Within harmonic transition-state theory on optB88-vdW//rev-vdW-DF2, the loss of one H atom from adsorbed CHOH to the Rh(211) surface, leaving COH* and H* (remark: the same calculation in rev-vdW-DF2 missed its lab check on barriers; no saddle, as the path falls straight to the products) is found to have a 200 °C forward rate constant, log10(k/s⁻¹) of 8.8, a 300 °C forward rate constant, log10(k/s⁻¹) of 9.6, a 400 °C forward rate constant, log10(k/s⁻¹) of 10.2 and a log10 of the reverse rate constant in s⁻¹ at 300 °C, per site at unit coverages of 5.2.
the reaction CH3CH(CH3)CH3* → CH3CH(CH2)CH3* + H* on Al-terminated γ-TiAl(110) was studied in harmonic transition-state theory on rev-vdW-DF2 (remark: this method missed its lab check on barriers), where its 200 °C forward rate constant, log10(k/s⁻¹) equals -2.8, its 300 °C forward rate constant, log10(k/s⁻¹) equals -0.2, its 400 °C forward rate constant, log10(k/s⁻¹) equals 1.6 and its log10 of the reaction probability per incident gas molecule at 300 °C equals -12.7.
the reaction SiFN(CH3)2* → SiN(CH3)2* + F* on Si-terminated C49-TiSi2(021) (axes a < c < b) was studied in harmonic transition-state theory on r2SCAN+rVV10//rev-vdW-DF2 (remark: the same calculation in rev-vdW-DF2 missed its lab check on barriers), where its 200 °C forward rate constant, log10(k/s⁻¹) equals 3.9, its 300 °C forward rate constant, log10(k/s⁻¹) equals 5.7, its 400 °C forward rate constant, log10(k/s⁻¹) equals 7.0 and its log10 of the reverse rate constant in s⁻¹ at 300 °C, per site at unit coverages equals 3.0.
the reaction Mo(NH)Cl4* + H* → Mo(NH)Cl3* + HCl* on Mo/N-terminated β-Mo2N(001) was studied in harmonic transition-state theory on rev-vdW-DF2 (remark: this method missed its lab check on barriers; close to its periodic image, so may depend on the cell's size; only an estimate, as no saddle converged), where its base-10 logarithm of the per-site forward rate constant in s⁻¹ at 200 °C and unit coverages equals -18.5, its base-10 logarithm of the per-site forward rate constant in s⁻¹ at 300 °C and unit coverages equals -12.6 and its base-10 logarithm of the per-site forward rate constant in s⁻¹ at 400 °C and unit coverages equals -8.5.
Within harmonic transition-state theory on rev-vdW-DF2, the H-elimination step cyclo[CH₂CH₂CH₂CH₂CHCH]* → cyclo[CH₂CH₂CH₂CHCHCH]* + H* on an Ir(211) slab (remark: this method missed its lab check on barriers) is found to have a 200 °C forward rate constant, log10(k/s⁻¹) of 11.7, a 300 °C forward rate constant, log10(k/s⁻¹) of 12.0, a 400 °C forward rate constant, log10(k/s⁻¹) of 12.1, a log10 of the reverse rate constant in s⁻¹ at 300 °C, per site at unit coverages of 2.9 and a log10 of the reaction probability per incident gas molecule at 300 °C of 0.0.
Within harmonic transition-state theory on RPBE//rev-vdW-DF2, the reaction Si(CH3)(N(C(CH3)(NCH(CH3)2))(CH(CH3)2))* → iPr-amd* + SiCH3* on Cu(111) (iPr-amd: N,N'-diisopropylacetamidinate) is found to have a 200 °C forward rate constant, log10(k/s⁻¹) of 4.5, a 300 °C forward rate constant, log10(k/s⁻¹) of 5.8, a 400 °C forward rate constant, log10(k/s⁻¹) of 6.7 and a log10 of the reverse rate constant in s⁻¹ at 300 °C, per site at unit coverages of 6.2.
the loss of one H atom from adsorbed CCHCHCHCHCC to the Mo(110) surface, leaving CCHCHCCHCC* and H* was studied in harmonic transition-state theory on r2SCAN+rVV10//rev-vdW-DF2 (remark: the same calculation in rev-vdW-DF2 missed its lab check on barriers), where its 200 °C forward rate constant, log10(k/s⁻¹) equals 8.2, its 300 °C forward rate constant, log10(k/s⁻¹) equals 9.1, its 400 °C forward rate constant, log10(k/s⁻¹) equals 9.8 and its log10 of the reverse rate constant in s⁻¹ at 300 °C, per site at unit coverages equals 5.0.
the surface reaction CH₂NH_ads → CHNH_ads + H_ads on tetragonal MoSi₂(110) terminated by both Mo and Si atoms was studied in harmonic transition-state theory on r2SCAN+rVV10//rev-vdW-DF2 (remark: the same calculation in rev-vdW-DF2 missed its lab check on barriers), where its 200 °C forward rate constant, log10(k/s⁻¹) equals 6.9, its 300 °C forward rate constant, log10(k/s⁻¹) equals 8.0, its 400 °C forward rate constant, log10(k/s⁻¹) equals 8.9, its log10 of the reverse rate constant in s⁻¹ at 300 °C, per site at unit coverages equals 6.6 and its log10 of the reaction probability per incident gas molecule at 300 °C equals 0.0.
the reaction Co(CH3N(CH3)CH2CHN(CH3)CH3)Cl2* → CoCl2* + CH3N(CH3)CH2CHN(CH3)CH3* on Al/Co-terminated CoAl(110) was studied in harmonic transition-state theory on optB88-vdW//rev-vdW-DF2 (remark: the same calculation in rev-vdW-DF2 missed its lab check on barriers; the barrier may be far too high, as the path may not begin at the reactant's lowest pose), where its 200 °C forward rate constant, log10(k/s⁻¹) equals 3.1, its 300 °C forward rate constant, log10(k/s⁻¹) equals 4.7, its 400 °C forward rate constant, log10(k/s⁻¹) equals 5.8 and its log10 of the reverse rate constant in s⁻¹ at 300 °C, per site at unit coverages equals 3.5.
Within harmonic transition-state theory on r2SCAN+rVV10//rev-vdW-DF2, the surface reaction Ta(NH)F₅(ads) + H(ads) → Ta(NH)F₄(ads) + HF(ads) on N-terminated ε-TaN(10-11) (remark: the same calculation in rev-vdW-DF2 missed its lab check on barriers; freeing the products takes more than this barrier; the barrier may be far too high, as the path may not begin at the reactant's lowest pose; only an estimate, as no saddle converged; a reactant or product has no intact minimum) is found to have a base-10 logarithm of the per-site forward rate constant in s⁻¹ at 200 °C and unit coverages of -3.3, a base-10 logarithm of the per-site forward rate constant in s⁻¹ at 300 °C and unit coverages of -0.5 and a base-10 logarithm of the per-site forward rate constant in s⁻¹ at 400 °C and unit coverages of 1.5.
the surface reaction C₂H₅(a) → C₂H₄(a) + H(a) on the Al termination of θ-CuAl₂(001) in the presence of preadsorbed O (10.9 atoms per nm²) (1.46 nm² cell) was studied in harmonic transition-state theory on optB88-vdW//rev-vdW-DF2 (remark: the same calculation in rev-vdW-DF2 missed its lab check on clean surfaces' barriers; the surface itself rearranges; an adsorbed state may be short-lived; the layer has a lower arrangement that the search missed; may include a further rebuilding of the surface), where its 200 °C forward rate constant, log10(k/s⁻¹) equals -0.6, its 300 °C forward rate constant, log10(k/s⁻¹) equals 1.8 and its 400 °C forward rate constant, log10(k/s⁻¹) equals 3.4.
the reaction CH3NH* → CH3* + NH* on Si-terminated Mo5Si3(110) was studied in harmonic transition-state theory on optB88-vdW//rev-vdW-DF2 (remark: the same calculation in rev-vdW-DF2 missed its lab check on barriers), where its 200 °C forward rate constant, log10(k/s⁻¹) equals -10.9, its 300 °C forward rate constant, log10(k/s⁻¹) equals -6.6, its 400 °C forward rate constant, log10(k/s⁻¹) equals -3.5 and its log10 of the reverse rate constant in s⁻¹ at 300 °C, per site at unit coverages equals -10.6.
Within harmonic transition-state theory on RPBE//rev-vdW-DF2, the SiClI₃* → SiClI₂* + I* step on the Si-terminated RhSi(011) slab (MnP prototype, axes b < a < c) (remark: a reactant or product has no intact minimum; further bonds break past the saddle; the reactant is unbound in this method, so this means little) is found to have a 200 °C forward rate constant, log10(k/s⁻¹) of 13.0, a 300 °C forward rate constant, log10(k/s⁻¹) of 13.1 and a 400 °C forward rate constant, log10(k/s⁻¹) of 13.1.
the reaction Ti(Cp)* + H* → Ti* + CpH* on N/Ti-terminated TiN(100) was studied in harmonic transition-state theory on optB88-vdW//rev-vdW-DF2 (remark: the same calculation in rev-vdW-DF2 missed its lab check on barriers; a lower minimum lies just before the saddle), where its base-10 logarithm of the per-site forward rate constant in s⁻¹ at 200 °C and unit coverages equals -10.1, its base-10 logarithm of the per-site forward rate constant in s⁻¹ at 300 °C and unit coverages equals -6.1 and its base-10 logarithm of the per-site forward rate constant in s⁻¹ at 400 °C and unit coverages equals -3.3.
Within harmonic transition-state theory on optB88-vdW//rev-vdW-DF2, the reaction SiHF2* → SiF2* + H* on Si-terminated NiSi2(111) (remark: the same calculation in rev-vdW-DF2 missed its lab check on barriers) is found to have a 200 °C forward rate constant, log10(k/s⁻¹) of 2.6, a 300 °C forward rate constant, log10(k/s⁻¹) of 4.3, a 400 °C forward rate constant, log10(k/s⁻¹) of 5.5 and a log10 of the reverse rate constant in s⁻¹ at 300 °C, per site at unit coverages of 6.6.
Within harmonic transition-state theory on rev-vdW-DF2, the elementary step NH₂CH₂CH₂N* → NHCH₂CH₂N* + H* at the Al/Ni-terminated (110) surface of NiAl (remark: this method missed its lab check on barriers) is found to have a 200 °C forward rate constant, log10(k/s⁻¹) of 4.0, a 300 °C forward rate constant, log10(k/s⁻¹) of 5.7, a 400 °C forward rate constant, log10(k/s⁻¹) of 6.8 and a log10 of the reverse rate constant in s⁻¹ at 300 °C, per site at unit coverages of 5.2.
CH₃C* → CH₂C* + H* on the Si-terminated CoSi₂(111) surface was studied in harmonic transition-state theory on rev-vdW-DF2 (remark: this method missed its lab check on barriers), where its 200 °C forward rate constant, log10(k/s⁻¹) equals 4.2, its 300 °C forward rate constant, log10(k/s⁻¹) equals 5.7, its 400 °C forward rate constant, log10(k/s⁻¹) equals 6.7 and its log10 of the reverse rate constant in s⁻¹ at 300 °C, per site at unit coverages equals 5.2.
the reaction cyclo[C(C(CH)(CH2))CCHC(CH2)CHCH]* + O* → cyclo[C(C(C)(CH2))CCHC(CH2)CHCH]* + OH* on Ru(10-15) was studied in harmonic transition-state theory on RPBE//rev-vdW-DF2, where its base-10 logarithm of the per-site forward rate constant in s⁻¹ at 200 °C and unit coverages equals -3.9, its base-10 logarithm of the per-site forward rate constant in s⁻¹ at 300 °C and unit coverages equals -0.9, its base-10 logarithm of the per-site forward rate constant in s⁻¹ at 400 °C and unit coverages equals 1.2 and its log10 of the reverse rate constant in s⁻¹ at 300 °C, per site at unit coverages equals -0.6.
the dissociation of adsorbed SiCl₃N(CH₃)₂ into adsorbed N(CH₃)₂ and SiCl₃ on the Si-terminated (112) surface of tetragonal WSi₂ was studied in harmonic transition-state theory on rev-vdW-DF2 (remark: this method missed its lab check on barriers; only an estimate, as no saddle converged), where its 200 °C forward rate constant, log10(k/s⁻¹) equals 0.3, its 300 °C forward rate constant, log10(k/s⁻¹) equals 2.6, its 400 °C forward rate constant, log10(k/s⁻¹) equals 4.2, its log10 of the reverse rate constant in s⁻¹ at 300 °C, per site at unit coverages equals -7.4 and its log10 of the reaction probability per incident gas molecule at 300 °C equals -8.0.
the reaction cyclo[CH2CH2CH2CH2CH2CH2CH2CH]* → cyclo[CH2CH2CH2CH2CH2CH2CHCH]* + H* on Si-terminated IrSi(011) (axes b < a < c) was studied in harmonic transition-state theory on rev-vdW-DF2 (remark: this method missed its lab check on barriers), where its 200 °C forward rate constant, log10(k/s⁻¹) equals 4.4, its 300 °C forward rate constant, log10(k/s⁻¹) equals 6.0, its 400 °C forward rate constant, log10(k/s⁻¹) equals 7.1 and its log10 of the reverse rate constant in s⁻¹ at 300 °C, per site at unit coverages equals 7.3.
CH₃NH* → CH₃N* + H* on the Si-terminated TaSi₂(10-12) surface was studied in harmonic transition-state theory on optB88-vdW//rev-vdW-DF2 (remark: the same calculation in rev-vdW-DF2 missed its lab check on barriers), where its 200 °C forward rate constant, log10(k/s⁻¹) equals 2.6, its 300 °C forward rate constant, log10(k/s⁻¹) equals 4.5, its 400 °C forward rate constant, log10(k/s⁻¹) equals 5.9 and its log10 of the reverse rate constant in s⁻¹ at 300 °C, per site at unit coverages equals 1.1.
the elementary step AlH₃* → AlH₂* + H* at the Al/Ir-terminated (110) surface of IrAl was studied in harmonic transition-state theory on rev-vdW-DF2 (remark: this method missed its lab check on barriers; a bond is so stretched that an adsorbate may be little more than its pieces), where its 200 °C forward rate constant, log10(k/s⁻¹) equals 12.3, its 300 °C forward rate constant, log10(k/s⁻¹) equals 12.5, its 400 °C forward rate constant, log10(k/s⁻¹) equals 12.6 and its log10 of the reverse rate constant in s⁻¹ at 300 °C, per site at unit coverages equals 10.1.
Within harmonic transition-state theory on optB88-vdW//rev-vdW-DF2, the loss of one H atom from adsorbed CHCCHC to the Co(0001) surface, leaving CCHCC* and H* (remark: the same calculation in rev-vdW-DF2 missed its lab check on barriers) is found to have a 200 °C forward rate constant, log10(k/s⁻¹) of 2.2, a 300 °C forward rate constant, log10(k/s⁻¹) of 4.2, a 400 °C forward rate constant, log10(k/s⁻¹) of 5.6 and a log10 of the reverse rate constant in s⁻¹ at 300 °C, per site at unit coverages of 6.6.
the reaction AlH3F* → AlH3* + F* on Al-terminated Al3Ta(110) was studied in harmonic transition-state theory on RPBE//rev-vdW-DF2 (remark: only an estimate, as no saddle converged), where its 200 °C forward rate constant, log10(k/s⁻¹) equals 11.1, its 300 °C forward rate constant, log10(k/s⁻¹) equals 11.5, its 400 °C forward rate constant, log10(k/s⁻¹) equals 11.7 and its log10 of the reverse rate constant in s⁻¹ at 300 °C, per site at unit coverages equals 10.9.
the reaction CH3CH2C* → CH3CHC* + H* on Ni-terminated δ-Ni2Si(100) (axes b < a < c) was studied in harmonic transition-state theory on RPBE//rev-vdW-DF2, where its 200 °C forward rate constant, log10(k/s⁻¹) equals 9.8, its 300 °C forward rate constant, log10(k/s⁻¹) equals 10.4, its 400 °C forward rate constant, log10(k/s⁻¹) equals 10.8 and its log10 of the reverse rate constant in s⁻¹ at 300 °C, per site at unit coverages equals 8.2.
the elementary step CH₃NHCHCH₂* → CH₃NHCHCH* + H* at the Co/Si-terminated (100) surface of CoSi was studied in harmonic transition-state theory on rev-vdW-DF2 (remark: this method missed its lab check on barriers), where its 200 °C forward rate constant, log10(k/s⁻¹) equals 5.0, its 300 °C forward rate constant, log10(k/s⁻¹) equals 6.7, its 400 °C forward rate constant, log10(k/s⁻¹) equals 7.9, its log10 of the reverse rate constant in s⁻¹ at 300 °C, per site at unit coverages equals 9.4 and its log10 of the reaction probability per incident gas molecule at 300 °C equals 0.0.
the reaction CH3C* → CH3* + C* on Al/Rh-terminated RhAl(110) was studied in harmonic transition-state theory on r2SCAN+rVV10//rev-vdW-DF2 (remark: the same calculation in rev-vdW-DF2 missed its lab check on barriers), where its 200 °C forward rate constant, log10(k/s⁻¹) equals -8.5, its 300 °C forward rate constant, log10(k/s⁻¹) equals -4.8, its 400 °C forward rate constant, log10(k/s⁻¹) equals -2.3 and its log10 of the reverse rate constant in s⁻¹ at 300 °C, per site at unit coverages equals 4.9.
the fragmentation of adsorbed CH₃OH into CH₃ and OH adspecies on Al-terminated Al₃Ti(110) was studied in harmonic transition-state theory on r2SCAN+rVV10//rev-vdW-DF2 (remark: the same calculation in rev-vdW-DF2 missed its lab check on barriers; may include the slab's own magnetism), where its 200 °C forward rate constant, log10(k/s⁻¹) equals 2.3, its 300 °C forward rate constant, log10(k/s⁻¹) equals 4.3, its 400 °C forward rate constant, log10(k/s⁻¹) equals 5.7, its log10 of the reverse rate constant in s⁻¹ at 300 °C, per site at unit coverages equals -8.2 and its log10 of the reaction probability per incident gas molecule at 300 °C equals -5.4.
the reaction SiH3Br* → SiH3* + Br* on Si-terminated Mo3Si(110) was studied in harmonic transition-state theory on rev-vdW-DF2 (remark: this method missed its lab check on barriers; it probably has a faster way to split), where its 200 °C forward rate constant, log10(k/s⁻¹) equals 11.2, its 300 °C forward rate constant, log10(k/s⁻¹) equals 11.5, its 400 °C forward rate constant, log10(k/s⁻¹) equals 11.6, its log10 of the reverse rate constant in s⁻¹ at 300 °C, per site at unit coverages equals 10.4 and its log10 of the reaction probability per incident gas molecule at 300 °C equals 0.0.
Within harmonic transition-state theory on r2SCAN+rVV10//rev-vdW-DF2, the reaction CH2OH* → CHOH* + H* on Si-terminated PtSi(011) (axes b < a < c) (remark: the same calculation in rev-vdW-DF2 missed its lab check on barriers; the barrier may be too low, as DFT didn't follow the whole path) is found to have a 200 °C forward rate constant, log10(k/s⁻¹) of -0.4, a 300 °C forward rate constant, log10(k/s⁻¹) of 1.9, a 400 °C forward rate constant, log10(k/s⁻¹) of 3.5 and a log10 of the reverse rate constant in s⁻¹ at 300 °C, per site at unit coverages of 4.0.
Within harmonic transition-state theory on optB88-vdW//rev-vdW-DF2, the reaction WO2Cl2* → WOCl2* + O* on W(110) (remark: the same calculation in rev-vdW-DF2 missed its lab check on barriers; a pose with a barely broken bond is lower; the saddle has no imaginary mode on a rigid slab; it probably has a faster way to split; further bonds break past the saddle) is found to have a 200 °C forward rate constant, log10(k/s⁻¹) of 10.0, a 300 °C forward rate constant, log10(k/s⁻¹) of 10.5 and a 400 °C forward rate constant, log10(k/s⁻¹) of 10.9.
Within harmonic transition-state theory on optB88-vdW//rev-vdW-DF2, the elementary step CH₃CH(CH₃)CH₃* → CH₃CH(CH₂)CH₃* + H* at the Al/Sc-terminated (111) surface of Al₃Sc (remark: the same calculation in rev-vdW-DF2 missed its lab check on barriers) is found to have a 200 °C forward rate constant, log10(k/s⁻¹) of -0.8, a 300 °C forward rate constant, log10(k/s⁻¹) of 1.4, a 400 °C forward rate constant, log10(k/s⁻¹) of 3.0, a log10 of the reverse rate constant in s⁻¹ at 300 °C, per site at unit coverages of 3.4 and a log10 of the reaction probability per incident gas molecule at 300 °C of -9.5.